First-principles data

Interstitial As in diamond cubic Si (Fd-3m) (charge 0, spin 1/2, about Cs symmetry, nucleus: Si with 4 Si at 2.31 to 2.36 Å, 3.77 Å from the atom with the most spin, mean of 2 alike) was studied in HSE06 (remark: the isotropic part lacks core polarization), where its isotropic ²⁹Si hyperfine coupling a equals -36.4 MHz and its axial ²⁹Si hyperfine coupling b (A∥ = a + 2b) equals -2.05 MHz.